Relaxed structures from a DFT study of interstitial Si near the interface of HfO2/SiO2 on Si(001)

They can include metastable forms and reference structures, such as a clean host or a free molecule. Learned potentials proposed many of the starting structures, and made any amorphous part.

A periodic cell (H8Hf66O260Si245), relaxed in HSE06:
579
Lattice="10.8885 10.8885 0 -10.8885 10.8885 0 1.0762 -0.3654 37.9438" pbc="T T T"
O -2.565 8.092 0.213
O -8.033 13.595 0.157
O 2.858 13.595 0.161
O -2.565 18.983 0.215
Si -1.423 9.246 0.265
Si -6.856 14.718 0.287
Si 4.034 14.719 0.294
Si -1.424 20.137 0.267
Si 1.595 1.711 0.418
Si 2.005 7.034 0.368
Si -6.779 9.375 0.44
Si 4.106 9.37 0.432
Si 1.597 12.598 0.42
Si 2.009 17.927 0.373
Si -3.686 6.955 0.497
Si -3.686 17.845 0.496
Si -1.712 3.554 0.625
Si -3.384 12.663 0.577
Si 7.507 12.666 0.58
Si -1.712 14.44 0.623
Si 0.244 8.125 1.547
Si 0.245 19.016 1.548
Si -8.063 10.925 1.628
Si 2.827 10.922 1.625
Si 3.022 5.44 1.715
Si -2.409 10.882 1.715
Si 8.479 10.883 1.718
Si -5.218 13.647 1.662
Si 5.672 13.646 1.666
Si 3.023 16.33 1.718
Si -2.583 5.365 1.805
Si -5.253 8.171 1.755
Si 5.634 8.172 1.751
Si -2.582 16.254 1.801
Si 0.1 2.739 1.859
Si 0.101 13.628 1.857
Si -1.103 6.772 2.997
Si -9.363 9.512 3.003
Si 1.526 9.511 2.999
Si -6.619 12.247 2.983
Si 4.269 12.244 2.982
Si -1.103 17.66 2.994
Si 1.558 4.137 3.069
Si -6.549 6.777 3.13
Si 4.338 6.778 3.125
Si -3.854 9.549 3.051
Si 7.031 9.55 3.051
Si 1.558 15.025 3.068
Si -1.109 1.27 3.196
Si -3.966 4.085 3.163
Si -1.107 12.157 3.191
Si -3.966 14.975 3.158
Si -2.545 2.684 4.443
Si 0.209 5.465 4.442
Si -2.485 8.14 4.373
Si -7.981 8.166 4.388
Si 2.908 8.168 4.386
Si -5.261 10.892 4.385
Si 5.624 10.893 4.386
Si -7.964 13.607 4.38
Si -2.542 13.573 4.434
Si 2.925 13.605 4.378
Si 0.209 16.353 4.438
Si -2.486 19.029 4.369
Si -5.25 5.441 4.541
Si -10.637 10.811 4.499
Si 0.253 10.811 4.495
Si -5.25 16.333 4.535
Si -1.161 4.068 5.777
Si 4.248 4.059 5.803
Si -3.835 6.811 5.804
Si 1.564 6.823 5.78
Si -6.606 9.52 5.761
Si -1.154 9.472 5.795
Si 4.281 9.52 5.762
Si -9.286 12.237 5.787
Si -3.909 12.228 5.778
Si 1.603 12.235 5.786
Si 6.972 12.227 5.785
Si 4.247 14.942 5.806
Si -1.159 14.955 5.77
Si -3.834 17.699 5.801
Si 1.562 17.706 5.78
Si -1.158 20.358 5.797
Si 0.208 2.702 7.133
Si 2.906 5.45 7.134
Si -5.232 8.165 7.137
Si 5.657 8.166 7.135
Si -2.528 10.86 7.111
Si 8.351 10.854 7.113
Si -5.254 13.593 7.136
Si 0.21 13.59 7.129
Si 5.625 13.589 7.15
Si 2.903 16.332 7.135
Si -2.502 5.425 7.169
Si 0.203 8.135 7.168
Si -7.941 10.882 7.159
Si 2.946 10.881 7.162
Si -2.5 16.31 7.161
Si 0.198 19.016 7.166
Si -3.9 4.059 8.5
Si 1.557 4.092 8.487
Si -6.602 6.784 8.487
Si -1.148 6.786 8.541
Si 4.293 6.786 8.487
Si -9.325 9.502 8.492
Si -3.864 9.521 8.499
Si 1.568 9.505 8.502
Si 7.021 9.513 8.509
Si -6.576 12.244 8.521
Si -1.174 12.223 8.471
Si 4.302 12.235 8.539
Si 9.703 12.221 8.466
Si -3.892 14.944 8.494
Si 1.558 14.972 8.491
Si -1.151 17.661 8.54
Si 2.951 2.762 9.833
Si 0.164 10.845 9.832
Si 11.038 10.834 9.815
Si -2.543 13.566 9.848
Si 8.338 13.567 9.848
Si 0.208 5.418 9.886
Si 5.645 5.421 9.857
Si 8.355 8.135 9.887
Si -7.947 8.153 9.853
Si -2.526 8.158 9.884
Si 2.952 8.155 9.858
Si -5.197 10.887 9.865
Si 5.687 10.875 9.881
Si 2.937 13.641 9.855
Si 0.208 16.295 9.887
Si 5.634 16.312 9.865
Si 1.537 1.356 11.041
Si 1.545 12.234 11.099
Si -1.216 4.061 11.184
Si -3.914 6.799 11.219
Si 1.59 6.795 11.218
Si 6.985 6.766 11.238
Si -6.546 9.512 11.185
Si 4.355 9.489 11.215
Si -1.2 14.928 11.195
Si 1.578 17.68 11.217
Si 4.316 4.086 11.268
Si -1.184 9.521 11.273
Si 9.697 9.5 11.262
Si -3.86 12.217 11.283
Si 7.021 12.219 11.287
Si 4.304 14.969 11.278
Si 0.161 2.628 12.411
Si -7.957 10.947 12.363
Si 2.968 10.938 12.412
Si 0.145 13.5 12.469
Si -2.564 5.437 12.562
Si 2.967 5.492 12.613
Si -5.221 8.17 12.63
Si 0.227 8.152 12.573
Si -5.208 13.594 12.643
Si -2.542 16.287 12.582
Si 2.95 16.381 12.614
Si 0.203 19.018 12.583
Si 5.677 8.124 12.658
Si -2.559 10.834 12.713
Si 8.325 10.815 12.691
Si 5.675 13.597 12.659
Si 1.511 4.021 13.684
Si -9.241 9.58 13.724
Si 1.509 14.904 13.712
Si 1.681 9.563 13.761
Si -1.167 6.797 13.9
Si -6.656 12.201 13.862
Si 4.283 12.178 13.927
Si 9.781 12.186 13.906
Si -1.166 17.645 13.942
Si -6.641 6.908 14.045
Si -1.122 12.172 13.999
Si -3.84 14.926 14.042
Si 7.005 14.994 14.03
Si 4.264 6.854 14.098
Si 7.01 9.44 14.149
Si -3.901 9.474 14.155
Si 2.599 2.506 15.05
Si 0.032 5.163 15.042
Si 0.551 0.164 15.147
Si 2.626 13.393 15.057
Si 0.022 16.007 15.103
Si -2.161 2.939 15.171
Si 3.31 8.748 15.229
Si -7.628 8.762 15.197
Si -5.842 10.418 15.159
Si 5.115 10.38 15.224
Si 0.585 11.041 15.18
Si 5.895 5.66 15.322
Si -5.029 5.77 15.314
Si -2.184 13.777 15.338
Si -2.636 7.836 15.439
Si 8.229 7.796 15.464
O 1.558 1.369 15.588
O -1.052 4.062 15.646
O 1.577 12.265 15.599
O -1.057 14.913 15.739
O 7.043 6.724 15.777
O -3.805 6.753 15.766
H 0.829 5.784 16.121
H 0.821 16.641 16.172
O 3.027 3.324 16.387
O 3.043 14.235 16.381
H -5.65 10.962 16.537
O 8.209 13.039 16.505
O 0.3 21.118 16.544
O 0.364 10.243 16.598
H 5.395 10.805 16.626
O 5.295 5.111 16.725
O 2.559 8.673 16.716
O -2.732 13.056 16.717
O 5.115 16.328 16.721
O 2.488 19.548 16.668
O -1.894 8.088 16.893
O -1.983 18.943 16.945
Si 1.276 20.24 17.518
Si 1.346 9.366 17.562
O 6.479 14.437 17.781
Si 2.574 3.37 17.939
Si 2.619 14.265 17.941
O -0.829 5.917 17.965
Si 7.855 13.611 17.976
O -0.844 16.783 18.006
O 1.061 3.975 18.079
O 1.097 14.849 18.118
Si 5.333 15.532 18.1
Si -1.037 7.506 18.152
O 0.407 8.225 18.214
Si -5.538 15.389 18.203
Si -1.097 18.374 18.189
O 0.338 19.114 18.197
Si -4.438 9.509 18.319
Si -2.975 13.486 18.284
O -4.467 14.163 18.268
O -1.683 3.495 18.476
O -8.237 12.765 18.523
O 2.766 12.766 18.507
O 3.814 4.176 18.639
Si -0.394 4.498 18.635
O -1.619 14.354 18.625
O 3.85 15.095 18.614
O -8.957 10.256 18.684
O 1.992 10.266 18.741
Si -0.343 15.393 18.697
O 7.416 12.442 18.975
O -5.376 8.517 19.213
O -4.892 5.496 19.294
O 5.977 5.539 19.276
Si -8.852 11.651 19.499
Si 2.17 11.677 19.523
O -1.837 7.806 19.558
O -1.869 18.641 19.618
O -4.041 10.468 19.697
O 0.546 1.295 19.876
O 0.712 12.283 19.915
O 6.65 10.111 19.968
Si -3.195 11.859 20.082
O -0.197 4.759 20.202
Si 7.512 11.471 20.248
O -1.654 11.397 20.335
O -0.106 15.707 20.25
O 9.108 11.189 20.419
Si -4.543 5.182 20.832
O -7.977 11.496 20.837
Si -4.484 16.105 20.81
O 3.037 11.513 20.865
Si -0.52 1.068 21.042
Si -0.378 12.054 21.049
Hf -5.039 8.753 21.133
O -3.042 15.46 21.11
O -3.096 4.568 21.159
Si -1.736 8.042 21.167
Si -1.684 18.918 21.208
Hf 5.994 8.834 21.298
O -5.609 15.101 21.44
O -4.621 6.656 21.53
O 6.39 6.7 21.482
O -3.787 12.283 21.516
O 5.247 15.034 21.451
O -0.614 9.02 21.637
O 7.067 12.122 21.647
O -0.508 19.869 21.569
O 3.232 5.804 21.657
O 3.253 16.676 21.697
Hf -1.188 4.506 21.827
O 4.145 8.266 21.848
O -3.143 8.606 21.832
Hf -1.139 15.434 21.847
O -0.867 2.455 21.883
O -0.757 13.398 21.927
O -1.617 6.634 22.023
O -6.744 8.257 22.033
O 7.862 8.604 22.028
O 2.847 3.193 22.149
O 1.543 7.765 22.11
O -1.562 17.52 22.078
Si 3.878 4.416 22.181
O 2.819 14.068 22.194
Si 3.87 15.274 22.22
O 1.549 18.613 22.177
O 0.116 0.31 22.325
Si 3.001 7.24 22.346
O 0.201 11.227 22.311
O -5.557 10.377 22.448
Si 2.99 18.076 22.438
O 5.416 10.289 22.587
Hf -7.743 11.95 22.745
Hf 3.14 11.959 22.795
O 0.384 4.861 23.131
Hf 0.682 9.278 23.108
Hf 0.685 20.163 23.126
O 0.413 15.77 23.178
Hf -3.35 6.669 23.288
O -8.326 10.007 23.275
O 2.59 9.993 23.278
Hf -3.304 17.571 23.324
Hf -4.332 11.797 23.396
Hf 6.579 11.768 23.535
O -6 12.895 23.522
O 4.89 12.86 23.581
O 1.58 1.856 23.688
O 3.833 4.647 23.835
O -4.422 5.046 23.84
O 1.594 12.739 23.762
O -4.41 15.942 23.813
Hf -0.455 1.577 23.937
O -2.039 4.906 23.926
O -2.476 12.91 23.947
O 3.839 15.502 23.874
O -2.023 15.801 23.944
O 3.334 7.26 24.021
O 5.873 7.645 24.026
Hf -0.445 12.472 23.959
O 8.404 12.91 24.004
O -5.012 7.634 24.081
Hf -6.42 9.242 24.068
Hf 4.436 9.231 24.126
O 3.327 18.089 24.092
Hf 1.836 3.864 24.151
Hf 1.838 14.753 24.208
O 0.564 7.868 24.638
Hf -0.476 6.077 24.709
O -2.186 7.471 24.75
O -0.25 10.639 24.712
O 10.633 10.645 24.725
O 0.57 18.756 24.67
O -4.639 10.202 24.77
Hf -0.461 16.966 24.754
O -2.167 18.369 24.792
O 6.219 10.187 24.903
Hf 5.04 5.953 24.976
O -7.157 11.267 25.025
Hf -3.388 14.523 24.984
Hf 7.503 14.534 25.019
Hf 5.038 16.841 25.01
O 3.714 11.252 25.063
O 0.113 3.102 25.238
O 0.107 13.993 25.269
O 1.362 5.522 25.439
O -4.321 12.592 25.448
O 6.576 12.602 25.532
O 1.368 16.408 25.498
Hf -6.353 13.116 25.663
Hf 4.539 13.117 25.713
O 2.71 3.044 25.863
O 2.713 13.927 25.92
O -5.302 14.929 25.908
O 5.588 14.928 25.945
Hf 2.149 7.347 25.992
O -7.181 8.831 25.981
O 3.708 8.804 26.022
Hf 2.164 18.246 26.014
O -4.195 6.301 26.345
O 6.687 6.307 26.324
O 3.747 6.057 26.488
O -2.283 9.791 26.479
O 8.612 9.801 26.527
O 3.76 16.952 26.53
O -1.119 6.035 26.584
O -1.119 16.913 26.621
Hf -4.059 10.687 26.66
O 1.46 0.81 26.83
Hf -2.595 7.612 26.756
Hf 8.293 7.613 26.792
Hf -0.363 10.446 26.772
Hf 10.532 10.466 26.782
Hf 6.828 10.675 26.76
O 1.452 11.687 26.85
O -2.901 3.789 26.915
O 1.283 9.149 26.857
Hf -7.862 10.509 26.884
Hf 3.018 10.501 26.906
O -2.912 14.661 26.884
O 1.28 20.043 26.87
O -0.956 1.494 27.036
O -0.964 12.362 27.02
Hf 0.936 2.746 27.138
Hf 0.936 13.626 27.176
O -6.197 11.825 27.31
O 4.69 11.82 27.346
O -4.409 8.891 27.521
O 6.51 8.852 27.565
Hf -4.377 4.952 27.91
Hf -4.384 15.828 27.878
O 1.934 6.927 28.049
O -0.913 7.971 27.994
O -0.921 18.844 28.032
O -3.642 12.047 28.12
O 1.962 17.839 28.081
O -0.5 3.951 28.188
O 7.262 12.063 28.184
O -0.52 14.82 28.201
O 2.241 3.81 28.3
O 2.228 14.718 28.334
Hf -2.031 13.398 28.353
Hf 8.878 13.42 28.38
Hf 3.376 5.495 28.475
O -2.859 6.21 28.545
O -5.983 14.6 28.452
O 4.906 14.603 28.482
Hf 3.381 16.396 28.506
O -2.877 17.081 28.55
Hf -0.931 5.894 28.725
O 5.209 6.425 28.833
Hf -0.945 16.766 28.754
O -5.665 6.44 28.851
O 2.771 9.743 28.867
O -8.105 9.76 28.851
O -0.266 10.356 28.852
O 10.624 10.358 28.86
Hf 0.832 8.539 28.961
Hf 0.83 19.424 28.97
Hf -5.299 12.781 29.175
Hf 5.595 12.8 29.204
O 0.914 1.899 29.348
Hf -5.123 8.392 29.364
Hf 5.766 8.356 29.389
O 0.927 12.782 29.35
O -3.598 14.363 29.389
O 7.299 14.382 29.413
O -5.487 10.541 29.649
O 5.401 10.509 29.644
O -7.169 12.431 29.874
O 3.73 12.423 29.898
O 0.171 6.966 30.095
O 0.176 17.844 30.109
Hf 2.35 3.002 30.186
O -1.631 12.769 30.242
Hf 2.359 13.887 30.206
O 9.267 12.781 30.265
O 2.882 5.134 30.358
O 7.374 8.235 30.376
O -3.516 8.268 30.353
O 2.907 16.017 30.389
Hf -7.289 10.405 30.512
Hf 3.607 10.392 30.519
Hf 0.001 11.397 30.568
Hf 10.891 11.4 30.573
O -1.344 4.66 30.759
O -1.349 15.548 30.768
O -6.47 8.525 30.881
O 4.416 8.509 30.896
O 0.901 9.382 30.87
O 0.91 20.268 30.873
O -5.034 13.392 31.23
O 5.856 13.4 31.248
Hf -2.967 14.143 31.38
Hf 7.931 14.149 31.401
O 1.941 0.87 31.594
O 1.941 11.757 31.599
O 1.07 3.706 31.663
O 1.066 14.597 31.663
Si -3.175 8.437 31.921
Si 7.718 8.425 31.939
O 3.521 3.415 32.04
Si -0.3 4.512 31.971
Si -0.303 15.4 31.98
O -3.811 4.937 32.094
Hf 0.272 7.886 32.129
O 3.512 14.293 32.068
O -3.819 15.82 32.085
Hf 0.278 18.772 32.134
O -1.716 7.871 32.17
O -1.711 18.753 32.188
O 2.404 7.235 32.252
O -3.419 9.976 32.319
O 7.471 9.968 32.324
O -1.005 11.007 32.265
O 9.884 11 32.268
O 2.404 18.122 32.251
Hf 2.523 5.208 32.447
Si -6.059 13.501 32.498
Si 4.829 13.499 32.516
Hf 2.521 16.096 32.461
O 0.358 5.835 32.603
O -3.062 12.62 32.626
O 7.825 12.613 32.633
O 0.358 16.721 32.616
O -4.372 7.609 32.738
O -7.685 9.86 32.691
O 3.205 9.857 32.693
O 6.519 7.603 32.759
O 4.738 5.973 32.944
Hf -6.827 7.979 32.946
Si -2.47 11.158 32.92
Si 8.42 11.152 32.925
O -6.648 12.026 32.863
O 4.246 12.02 32.874
O 4.739 16.866 32.944
Hf 4.059 7.974 32.958
Si -8.155 11.38 32.985
Si 2.736 11.378 32.988
O -1.098 3.607 33.09
Si -4.503 5.965 33.093
Si 6.386 5.954 33.094
O -1.094 14.493 33.099
O -5.465 14.198 33.846
O 0.288 8.719 33.929
O 5.429 14.199 33.859
O 0.293 19.609 33.933
O 1.914 0.796 34.304
O 1.918 11.681 34.309
O 2.445 5.223 34.408
O 2.452 16.116 34.42
O -3.703 5.866 34.511
O -2.613 10.973 34.542
O 8.277 10.968 34.547
O -3.694 16.736 34.507
Si -0.895 3.445 34.748
O 3.421 7.636 34.815
Si -0.891 14.332 34.754
O 3.428 18.532 34.808
O 0.627 2.891 35.103
O 0.631 13.776 35.108
O 3.488 2.523 35.34
O -1.263 4.913 35.302
O -1.629 7.463 35.254
O -2.083 13.398 35.274
O 3.491 13.409 35.346
O 8.804 13.397 35.269
O -1.255 15.799 35.312
O -1.623 18.347 35.255
Si 2.45 6.47 35.432
Si -0.135 8.137 35.363
Si -5.777 13.674 35.373
Si 5.114 13.672 35.384
Si 2.459 17.368 35.435
Si -0.132 19.027 35.366
Si 1.956 1.95 35.452
Si -2.409 6.065 35.483
O -4.679 12.46 35.51
O 6.211 12.457 35.518
Si 1.96 12.835 35.457
Si -2.404 16.949 35.483
Si -3.068 12.137 35.562
Si 7.823 12.135 35.564
O 0.943 6.991 35.72
O 0.952 17.888 35.727
O -0.087 9.206 36.617
O -5.457 14.666 36.63
O 5.436 14.665 36.638
O -0.089 20.097 36.618
O 1.872 1.245 36.908
O 2.869 5.899 36.897
O 1.875 12.128 36.912
O 2.88 16.797 36.899
O -3.034 5.997 36.979
O -3.035 16.887 36.978
O -2.742 11.675 37.065
O 8.153 11.676 37.067
H -0.159 3.613 37.238
H -5.053 9.584 37.176
H 5.83 9.579 37.167
H -0.158 14.498 37.236
O -6.788 7.883 37.909
O 4.098 7.876 37.903
